{"formula": "CaBeSbH", "sg": "P3m1", "xc": "GGA-PBEsol", "remark": "without LO-TO splitting", "highest optical phonon frequency at Γ [cm-1]": 1492}
{"formula": "orthorhombic Ag1 Mo1 Ta1 W1", "sg": "Pmmm, no. 47", "xc": "GGA-PBEsol", "remark": "without LO-TO splitting", "highest optical phonon frequency at Γ [cm-1]": 244}
{"formula": "tetragonal Mg1 Na2 Sn1 Te4", "sg": "I-4, no. 82", "case": "constrained to the MgAg2SnTe4 lattice", "xc": "SevenNet-l3i5 (machine-learned potential)", "remark": "without LO-TO splitting", "highest optical phonon frequency at Γ [cm-1]": 238}
{"formula": "Mg2Zn2STe2Se", "sg": "Pm", "case": "on the lattice of Cd2Zn2STe2Se", "xc": "PET-OMAD-S (machine-learned potential)", "remark": "without LO-TO splitting", "highest optical phonon frequency at Γ [cm-1]": 303}
{"formula": "tetragonal Ag1 Au1 Pt1 Y1", "sg": "I-4m2, no. 119", "xc": "GGA-PBEsol", "remark": "without LO-TO splitting", "highest optical phonon frequency at Γ [cm-1]": 193}
{"formula": "Ti2Nb2Ru", "sg": "R-3m", "xc": "GGA-PBEsol", "remark": "without LO-TO splitting", "highest optical phonon frequency at Γ [cm-1]": 272}
{"formula": "monoclinic Ca6 S2 Se3", "sg": "C2/m, no. 12", "xc": "r²SCAN", "remark": "without LO-TO splitting", "highest optical phonon frequency at Γ [cm-1]": 254}
{"formula": "orthorhombic Ag1 Au1 In1 Pd1", "sg": "Pmmm, no. 47", "xc": "GGA-PBEsol", "remark": "without LO-TO splitting", "highest optical phonon frequency at Γ [cm-1]": 170}
{"formula": "tetragonal yttrium niobate", "case": "+1.5% [001] uniaxial strain, lateral dimensions fixed", "experiment": "unstrained YNbO4 (M fergusonite (monoclinic), C2/c): highest zone-centre phonon 832 cm⁻¹ (Raman-active modes only, Raman spectroscopy)", "xc": "r2SCAN+D3(BJ)", "remark": "without LO-TO splitting", "highest optical phonon frequency at Γ [cm-1]": 803}
{"formula": "orthorhombic Ba1 Ca1 O6 Zr2", "sg": "Imm2, no. 44", "xc": "r²SCAN", "remark": "without LO-TO splitting", "highest optical phonon frequency at Γ [cm-1]": 783}
{"formula": "rhombohedral Pb2 Se4 Te1 Zn3", "sg": "R3m, no. 160", "xc": "r²SCAN", "remark": "without LO-TO splitting", "highest optical phonon frequency at Γ [cm-1]": 207}
{"formula": "LaZn3", "sg": "Pmmn", "xc": "GGA-PBEsol", "remark": "without LO-TO splitting", "highest optical phonon frequency at Γ [cm-1]": 217}
{"formula": "tetragonal Hg4 Se5 Sn1", "sg": "I-4, no. 82", "xc": "HSE", "remark": "without LO-TO splitting", "highest optical phonon frequency at Γ [cm-1]": 167}
{"formula": "EuMg2Au", "sg": "Cmcm", "xc": "GGA-PBEsol", "remark": "without LO-TO splitting", "highest optical phonon frequency at Γ [cm-1]": 238}
{"formula": "tetragonal Cu3 Ir1", "sg": "I4/mmm, no. 139", "xc": "HSE", "remark": "without LO-TO splitting", "highest optical phonon frequency at Γ [cm-1]": 231}
{"formula": "tetragonal Be1 Cd3 Se4", "sg": "I-42m, no. 121", "xc": "r²SCAN", "remark": "without LO-TO splitting", "highest optical phonon frequency at Γ [cm-1]": 442}